Task: estimate the HISS result for an O vacancy in amorphous InGaZnO4 of low density (5.53 g/cm³) (168-atom sample no. 5) (remark: a learned potential made the glass; not checked against measurements; corrected for the glass's own relaxation).
Answer: energy of the conduction band minimum relative to the (+2/0) transition level, between each charge state's most favourable site 0.07 eV